- transition state of the gas-phase ligand exchange Ru(acac)2(CO)2 + Al(CH3)2Cl → Ru(acac)Cl(CO)2 + Al(acac)(CH3)2, singlet path, step 1 of 2; acac: acetylacetonate: ωB97X-V Al–O distance (bond formed in the reaction) 1.86 Å, Al-O Mayer bond order (bond formed by the reaction) 0.62
- the reactant complex of the gas-phase ligand exchange Hf(CH3O)2(CH3)2 + Al(CH3)3 → Hf(CH3O)(CH3)3 + Al(CH3O)(CH3)2, singlet: ωB97X-D3(BJ) Al–O distance (bond formed in the reaction) 3.93 Å, Al-O Mayer bond order (bond formed by the reaction) 0.00
- the transition state of the gas-phase protolysis Al(CH3CH(CH3)O)(CH3)2 + PH3 → Al(CH3)2(PH2) + CH3CH(CH3)OH, singlet path: ωB97X-D3(BJ) interatomic distance R(Al-O) of the cleaving bond 1.84 Å, Mayer bond order of the breaking Al–O bond 0.71, interatomic distance R(H-P) of the cleaving bond 1.72 Å, Mayer bond order of the breaking H–P bond 0.50, r_Al–P (forming bond) 2.65 Å, MBO of the forming Al–P bond 0.50
- product complex of the gas-phase ligand exchange Rh(acac)(cod) + AlCl3 → Rh(cod)Cl + Al(acac)Cl2, singlet; acac: acetylacetonate, cod: 1,5-cyclooctadiene: ωB97X-D3(BJ) Al–O distance (bond formed in the reaction) 1.82 Å, Al-O Mayer bond order (bond formed by the reaction) 1.49
- reactant complex of the gas-phase ligand exchange Ni(acac)2 + AlH(CH3)2 → NiH(acac) + Al(acac)(CH3)2, triplet; acac: acetylacetonate: ωB97X-D3(BJ) Al–O distance (bond formed in the reaction) 1.88 Å, Al-O Mayer bond order (bond formed by the reaction) 0.52